Computed values

According to PET-OMat-S (machine-learned potential), AlW2Mo5 (I4/mmm) has a mean atomic volume of 15.8 Å3/atom. At the HSE06 level, TiNi4 (I4/m) shows a heat of formation of -0.17 eV atom⁻¹.